DFT results

crystal & system & method & remark & result \\
\hline
Si DB (Si_3 back-bonded) near SiO₂/Si₀.₇₅Ge₀.₂₅(001), with Si₀.₇₅Ge₀.₂₅ strained to Si & 0.8 Å into the Si0.75Ge0.25 from interface 2, total charge 0, reaction: Si• + HCl → Si-Cl + H & RPBE & one path at one site in one model; the released atom ends up bonded, not free; not checked against measurements & Ea,fwd 0.25 eV; reverse activation energy 0.93 eV; reaction energy (negative = exothermic) -0.68 eV \\
a regular In-O bond near the interface of amorphous SiO2 on amorphous InGaZnO4 (model 2) & 0.4 Å into the amorphous SiO2 from interface 1, total charge 0, reaction: In-O + H2O → In-OH + H-O & HISS & one path at one site in one model; the bonds that change differ from those named; an end point may not be fully relaxed; may include a change elsewhere in the stack; the start differs between HSE06 and r2SCAN; not checked against measurements & Ea,fwd 2.42 eV; reaction energy (negative = exothermic) 2.15 eV \\
regular Al–O bond near the interface between amorphous SiO₂ and amorphous Al₂O₃ on top of it & 0.6 Å into the amorphous Al2O3 from interface 1, total charge 0, reaction: Al-O + H2O → Al-OH + H-O & DFT-r2SCAN & one path at one site in one model; the bonds that change differ from those named; an end point may not be fully relaxed; more than one step, with one saddle converged; not checked against measurements & Ea,fwd 1.17 eV \\
an O vacancy near the interface of Hf0.5Zr0.5O2/SiO2 on Si(001) & 1.7 Å into the amorphous Hf0.5Zr0.5O2 from interface 2, the first interface of SiO2 with Hf0.5Zr0.5O2, total charge +1, reaction: H in the O vacancy → the vacancy + H on a nearby anion & DFT-r2SCAN & one path at one site in one model; not checked against measurements & Ea,fwd 2.06 eV; reverse activation energy 0.19 eV; reaction energy (negative = exothermic) 1.87 eV \\
an N dangling bond (backed by two Si) near the interface of Si3N4 on the polar faces of GaN & 3.3 Å into the amorphous Si3N4 from interface 2, the N face, (000-1), of GaN against Si3N4, total charge 0, reaction: N• + H2 → N-H + H & RPBE & one path at one site in one model; the released atom ends up bonded, not free; more than one step, with one saddle converged; not checked against measurements & Ea,fwd 0.26 eV \\
near-interface trivalent silicon (two N back bonds, one O back bond), Si₂N₂O on Si(001) & 3.4 Å into the amorphous Si2N2O from interface 2, total charge 0, reaction: Si-H + H′2 → Si-H′ + HH′ & HISS & one path at one site in one model; not checked against measurements & Ea,fwd 2.61 eV; reverse activation energy 2.61 eV; reaction energy (negative = exothermic) 0.00 eV \\
a Si dangling bond (backed by three Si) near the interface of HfSiO4 on Si(001) & 0.5 Å into the Si from interface 2, the lower (001) face of Si against HfSiO4, total charge 0, reaction: Si• + H2 → Si-H + H & DFT-r2SCAN & one path at one site in one model; the released atom ends up bonded, not free; an end point may not be fully relaxed; more than one step, with one saddle converged; the same calculation in HSE06 missed its lab check & Ea,fwd 1.03 eV \\
O_3≡Si• defect near the SiO₂/Si(001) interface (model 3) & 3.6 Å into the amorphous SiO2 from interface 2, total charge 0, reaction: Si• + HCl → Si-Cl + H & HISS & one path at one site in one model; the released atom ends up bonded, not free; not checked against measurements & Ea,fwd 0.44 eV \\
Si dangling bond with two Ge back bonds and one Si back bond near the interface between a HfO₂/SiO₂ stack and Si₀.₇₅Ge₀.₂₅(001) strained to the Si lattice constant & 0.6 Å into the Si0.75Ge0.25 from interface 4, the lower (001) face of Si0.75Ge0.25 against SiO2, total charge 0, reaction: Si• + HF → Si-F + H & r2SCAN+rVV10 & one path at one site in one model; a route with other bond changes is lower; the released atom ends up bonded, not free; not checked against measurements & Ea,fwd 1.56 eV; reverse activation energy 1.66 eV \\
a Si dangling bond (backed by two C and one N) near the interface of nitrided SiO2 on 4H-SiC(11-20) & 0.6 Å into the 4H-SiC from interface 1, total charge 0, reaction: Si-H → bare Si + H in a nearby bond & DFT-HSE06 & one path at one site in one model; the bonds that change differ from those named; this method missed its lab check & Ea,fwd 3.25 eV; reverse activation energy 0.60 eV; reaction energy (negative = exothermic) 2.66 eV \\
dangling bond on an O atom bonded to three Hf, near the interface between amorphous HfO₂ and 1L WS₂ & 1.4 Å into the amorphous HfO2 from interface 2, total charge 0, reaction: O-H + H′2 → O-H′ + HH′ & HSE06+D3(BJ) & one path at one site in one model; not checked against measurements & Ea,fwd 1.01 eV; reverse activation energy 1.01 eV; reaction energy (negative = exothermic) 0.00 eV \\
near-interfacial V_O in an amorphous HfO₂/SiO₂ bilayer, both layers amorphous & 1.2 Å into the amorphous HfO2 from interface 1, total charge +1, reaction: H in the O vacancy → the vacancy + H on a nearby anion & HISS & one path at one site in one model; not checked against measurements & Ea,fwd 3.18 eV \\
regular Si-N bond near the interface of Si3N4 on Si(001) & 0.5 Å into the Si from interface 1, total charge 0, reaction: Si-N + H2 → Si-H + H-N & r2SCAN+rVV10 & one path at one site in one model; not checked against measurements & Ea,fwd 1.48 eV; reverse activation energy 1.48 eV; reaction energy (negative = exothermic) 0.00 eV \\
near-interfacial V_O in an amorphous ZrO₂/Al₂O₃ bilayer, both layers amorphous & 5.4 Å into the amorphous ZrO2 from interface 1, total charge +1, reaction: H in the O vacancy → the vacancy + H on a nearby anion & DFT-HSE06 & one path at one site in one model; not checked against measurements & Ea,fwd 2.11 eV; reverse activation energy 0.15 eV; reaction energy (negative = exothermic) 1.96 eV \\
near-interfacial V_O in an amorphous Al₂O₃/In₃GaZn₂O₈ bilayer, both layers amorphous & 1.7 Å into the amorphous In3GaZn2O8 from interface 2, total charge +1, reaction: H in the O vacancy → the vacancy + H on a nearby anion & DFT-HSE06 & one path at one site in one model; not checked against measurements & Ea,fwd 1.65 eV; reverse activation energy 1.75 eV; reaction energy (negative = exothermic) -0.09 eV \\
near-interfacial V_O in an amorphous HfO₂/InGaZn₄O₇ bilayer, both layers amorphous & 5.4 Å into the amorphous HfO2 from interface 1, total charge +1, reaction: H in the O vacancy → the vacancy + H on a nearby anion & DFT-r2SCAN & one path at one site in one model; not checked against measurements & Ea,fwd 2.27 eV; reverse activation energy 0.39 eV; reaction energy (negative = exothermic) 1.88 eV \\
O vacancy near the o-Hf₀.₅Zr₀.₅O₂(100)/a-SiO₂ interface & 0.7 Å into the orthorhombic Hf0.5Zr0.5O2 from interface 1, total charge +1, reaction: H in the O vacancy → the vacancy + H on a nearby anion & HISS & one path at one site in one model; not checked against measurements & Ea,fwd 3.15 eV; reverse activation energy 0.47 eV; reaction energy (negative = exothermic) 2.68 eV \\
O vacancy near the interface of amorphous Al₂O₃ on bixbyite In₂O₃(001) & 0.1 Å into the amorphous Al2O3 from interface 1, total charge +2, reaction: H in the O vacancy + H on a nearby anion → the vacancy + H2 & HISS & one path at one site in one model; an end point may not be fully relaxed; may include a change elsewhere in the stack; more than one step, with one saddle converged; the reactants have a lower arrangement; not checked against measurements & Ea,fwd 0.18 eV \\
vacant N site near the boundary between SiO₂ and GaN(1-100) & 0.5 Å into the GaN from interface 1, total charge +2, reaction: H in the N vacancy → the vacancy + H on a nearby anion & DFT-HSE06 & one path at one site in one model; not checked against measurements & Ea,fwd 2.35 eV; reverse activation energy 3.07 eV; reaction energy (negative = exothermic) -0.72 eV \\
a regular O atom near the interface of amorphous Al2O3 on amorphous InGa3Zn2O8 & 6.5 Å into the amorphous InGa3Zn2O8 from interface 2, total charge +1, reaction: O-H → H on another O, sought towards the channel's middle & HISS & one path at one site in one model; the reactants have a lower arrangement; not checked against measurements & Ea,fwd 0.25 eV; reaction energy (negative = exothermic) -0.22 eV \\
oxygen atom at a regular site near the amorphous HfO₂/amorphous In₂O₃ interface & 0.6 Å into the amorphous In2O3 from interface 1, total charge +1, reaction: O-H → H on another O, sought towards the channel's middle & DFT-HSE06 & one path at one site in one model; not checked against measurements & Ea,fwd 0.52 eV; reverse activation energy 0.55 eV; reaction energy (negative = exothermic) -0.04 eV \\
regular Zn–O bond near the interface between amorphous In₃GaZn₂O₈ and amorphous HfO₂ on top of it & 0.9 Å into the amorphous HfO2 from interface 1, total charge 0, reaction: among the atoms of Zn-O + HF, a step that breaks O-H and Hf-O and forms Zn-O, O-Hf and O-H & DFT-HSE06 & one path at one site in one model; a more direct path may be much lower; more than one step, with one saddle converged; not checked against measurements & Ea,fwd 1.19 eV; reverse activation energy 1.77 eV \\
near-interface N dangling bond with mixed back bonds (two Ga, one Al) for Si₃N₄ on polar-oriented Al₀.₂₅Ga₀.₇₅N & 1.0 Å into the Al0.25Ga0.75N from interface 2, the N face, (000-1), of Al0.25Ga0.75N against Si3N4, total charge 0, reaction: N-H + H′2 → N-H′ + HH′ & DFT-HSE06 & one path at one site in one model; an end point may not be fully relaxed; more than one step, with one saddle converged; not checked against measurements & Ea,fwd 1.56 eV \\
O vacancy close to the Si(001)/Si₄O₅N₂ interface & 1.9 Å into the amorphous Si4O5N2 from interface 1, total charge +1, reaction: Si-H-Si → Si-Si + H on a nearby anion & HISS & one path at one site in one model; not checked against measurements & Ea,fwd 2.10 eV; reverse activation energy 2.62 eV; reaction energy (negative = exothermic) -0.52 eV \\